Calculations on gadolinium chromite (GdCrO3) (Pnma) with r2SCAN (remark: not the ground state) yield a largest single-site spin moment (m_max) of 6.930 Bohr magnetons. Calculations on NiC4N2H8O4 (C2/m) with r2SCAN+rVV10 yield a largest single-site spin moment (m_max) of 1.677 Bohr magnetons. With HSE06, we obtain for ruthenium substituting for tin (Ru(Sn)) in α-PbO2-type tin dioxide (1 out of 8) (remark: doubtful: differences from other cells or methods may come from unequal k-meshes, smearings or other settings) a largest single-site spin moment (m_max) of 1.366 Bohr magnetons. With TASK, we obtain for VP2O7 (P1) a largest single-site spin moment (m_max) of 1.138 Bohr magnetons. With rVV10, we obtain for a 2D sheet of PbMn2I6 (C2/m) (2 monolayers) a largest single-site spin moment (m_max) of 4.534 Bohr magnetons. Calculations on TiGa13Al2As16 (R3) with r2SCAN (remark: doubtful: the run may have ended in a false, metastable or unconverged electronic or spin state) yield a largest single-site spin moment (m_max) of 0.720 Bohr magnetons. With PBEsol, we obtain for a (001)-oriented film of MnBiSe2Br (slab thickness of about 13 Å) (remark: not the ground state) a largest single-site spin moment (m_max) of 4.306 Bohr magnetons. With HLE16, we obtain for a 2D sheet of vanadium diselenide (VSe2) a largest single-site spin moment (m_max) of 2.090 Bohr magnetons. With PBEsol+SOC, we obtain for the (010) face of K2VCl3F (Immm) (4.9 Å thick film) (remark: not the ground state) a largest single-site spin moment (m_max) of 2.621 Bohr magnetons and a maximum absolute site-resolved orbital moment m_orb of 0.042 Bohr magnetons. Calculations on potassium hexachloromanganate(IV) (K2MnCl6) (Fm-3m) with LDA yield a largest single-site spin moment (m_max) of 2.792 Bohr magnetons. Calculations on Ge substituting for Te in HgTe (F-43m) (1 in 27) with LDA yield a largest single-site spin moment (m_max) of 0.000 Bohr magnetons. Calculations on Cr substituting for Ni in La2NiPtO6 (C2/m) (1 in 4) with HSE06 (remark: not the ground state; doubtful: differences from other cells or methods may come from unequal k-meshes, smearings or other settings) yield a largest single-site spin moment (m_max) of 3.125 Bohr magnetons. Calculations on the (11-20) face of RbEuS2 (R-3m) (8.3 Å thick film) with HSE06 (remark: doubtful: the result may have an error that comes from the set-up or the analysis) yield a largest single-site spin moment (m_max) of 6.270 Bohr magnetons. Calculations on the (11-20) surface of CrN2 (P-6m2) (9.4 Å film) with r2SCAN (remark: doubtful) yield a largest single-site spin moment (m_max) of 2.459 Bohr magnetons. With DD-r2SCANH, we obtain for GdTaO4 (P2/c) a largest single-site spin moment (m_max) of 6.953 Bohr magnetons. Calculations on Cs2MgCrH6 (P-3m1) with LDA+SOC yield a largest single-site spin moment (m_max) of 1.942 Bohr magnetons and a maximum absolute site-resolved orbital moment m_orb of 0.030 Bohr magnetons.